DFT results

At the DD-PBE0 on HSE06 geometries level, an Al-vacancy complex in c-Si (charge -1, spin 1, about D3d symmetry, nucleus: Si with 4 Si at 2.35 to 2.36 Å, 3.96 Å from the atom with the most spin, mean of 12 alike) (remark: the ground state is unsure) shows a site spin magnetisation (Voronoi-cell integration) of 0.020 electrons. At the r2SCAN on HSE06 geometries level, a complex of a C vacancy and C-site N in 4H-SiC (4H polytype, charge 0, spin 1/2, on the hexagonal site of C and the quasi-cubic site of C, about Cs symmetry, nucleus: C with 4 Si at 1.87 to 1.89 Å, 1.88 Å from the atom with the most spin, mean of 2 alike) shows a site spin magnetisation (Voronoi-cell integration) of 0.017 electrons. At the DD-PBE0 on HSE06 geometries level, a complex of Si-site C and Si-site B in β-Si₃N₄ (P6₃/m) (charge +1, spin 1, about Cs symmetry, nucleus: Si with 4 N at 1.70 to 1.81 Å, 1.81 Å from the atom with the most spin) shows a site spin magnetisation (Voronoi-cell integration) of 0.005 electrons. At the r2SCAN on HSE06 geometries level, a complex of an O vacancy and O-site C in orthorhombic HfO₂ (Pca2₁) (charge -1, spin 1/2, on the O site with 3 Hf at a mean 2.10 Å and the O site with 4 Hf at a mean 2.18 Å, about C1 symmetry, nucleus: Hf with 6 O at 2.09 to 2.21 Å, with the most spin) (remark: this charge is never the stable one; the electron may be partly the host's own) shows a site spin magnetisation (Voronoi-cell integration) of 0.322 electrons. At the DD-PBE0 on HSE06 geometries level, a complex of Si-site Mg and O-site C in alpha-quartz SiO₂ (P3₂21) (charge -1, spin 1/2, about C1 symmetry, nucleus: Si with 4 O at 1.60 to 1.63 Å, 2.9 Å from the atom with the most spin) shows a site spin magnetisation (Voronoi-cell integration) of 0.009 electrons. At the DD-PBE0 on HSE06 geometries level, O-site C in monoclinic HfZrO₄ (Pc) (polar orthorhombic phase, Hf and Zr in alternate (001) planes, charge +1, spin 1/2, on the O site with 2 Hf and 2 Zr at a mean 2.19 Å, about C1 symmetry, nucleus: Hf with 6 O at 2.02 to 2.36 Å and 1 C at 2.53 Å, 2.53 Å from the atom with the most spin) (remark: this charge is never the stable one) shows a site spin magnetisation (Voronoi-cell integration) of 0.039 electrons. According to PBEsol on HSE06 geometries, a vacancy of O in hexagonal La2O3 (P-3m1) (charge -2, spin 1, on the O site with 4 La at a mean 2.39 Å, about C3v symmetry, nucleus: La with 7 O at 2.37 to 2.77 Å, 6.02 Å from the atom with the most spin) has a site spin magnetisation (Voronoi-cell integration) of -0.076 electrons.